Computed values

Q: What does DFT (r2SCAN) give for Ti5Cu3 (Im-3m)?
A: The bulk modulus is 132 GPa.